Computed values

AlInCd2O5 in P6_3/mmc
functional: MACE-MPA-0 (machine-learned potential)
remark: without LO-TO splitting
highest optical phonon frequency at Γ: 624 cm^-1